First-principles data

Within RPBE, germanium diffusion along the (10-12)[1-210] symmetric tilt grain boundary in hexagonal close-packed ruthenium (remark: the same calculation in r2SCAN missed its lab check) is found to have an activation energy including any defect formation (along [1-210]) of 3.16 eV and an activation energy including any defect formation (along [10-1-1]) of 3.63 eV. Within RPBE, migration of Sn along a Σ3 [1-10](111) symmetric tilt grain boundary in fcc-Rh (remark: the same calculation in r2SCAN missed its lab check) is found to have an activation energy including any defect formation (along [1-10]) of 2.85 eV, an activation energy including any defect formation (along [11-2]) of 2.85 eV, an activation energy in the easiest direction minus the bulk's of -0.32 eV and an activation energy in the easiest direction minus the bulk's, plus the segregation energy of -0.34 eV. Ru diffusion along the Σ5 (310)[001] symmetric tilt grain boundary in bcc Mo was studied in RPBE (remark: the same calculation in r2SCAN missed its lab check), where its activation energy including any defect formation (along [001]) equals 2.23 eV, its activation energy including any defect formation (along [1-30]) equals 2.23 eV, its activation energy in the easiest direction minus the bulk's equals -1.26 eV and its activation energy in the easiest direction minus the bulk's, plus the segregation energy equals -1.91 eV. Within r2SCAN meta-GGA, Mn diffusion along the Σ17 (410)[001] symmetric tilt grain boundary in fcc Cu (remark: this method missed its lab check; may depend on the cell's width) is found to have an activation energy including any defect formation (along [001]) of 1.30 eV, an activation energy in the easiest direction minus the bulk's of -0.59 eV and an activation energy in the easiest direction minus the bulk's, plus the segregation energy of -1.17 eV.